First-principles data

formula  space group  case  functional  remark  surface energy per unit area [J/m^2]
Cs3RbTe3S3  P1  (100) surface  r²SCAN+rVV10  -  0.26
AlGe2Si2As(01-12) surface  P3m1  -  r2SCAN  may be polar  1.30
BeB2S4(010) surface  Pc  -  r2SCAN  -  0.45
MoTc4BeSi2(101) surface  I4/mcm  -  r2SCAN  -  2.42
TbTa4Fe10Al5  I4/mmm  (001) surface  r2SCAN  -  1.35
SrBe2B(010) surface  C2/m  -  r²SCAN+rVV10  -  0.55
Pt2GeP2S  Pc  (001) surface  r2SCAN  may be polar  1.49
Tc5Si3(110) surface  P4/mmm  -  r2SCAN  -  2.27
PbBiTeI3(101) surface  P-4m2  -  r²SCAN+rVV10  -  0.22
Ni2CrMoO8(211) surface  Amm2  -  r2SCAN  -  0.61
In4Se(301) surface  I4/m  -  r²SCAN+rVV10  perhaps lowered by a distortion  0.44
Sr3Sc2Ir2O12  P42/n  (100) surface  r2SCAN  -  1.20
CuBe2BS4(102) surface  I-4  -  r²SCAN+rVV10  -  0.70
Na3Li3ZnO4(10-12) surface  P6_3mc  -  r2SCAN  may be polar  0.76
Pt5Ga3(131) surface  Cmmm  -  r2SCAN  -  1.39
LiGe2Br5(001) surface  Imm2  -  r²SCAN+rVV10  -  0.15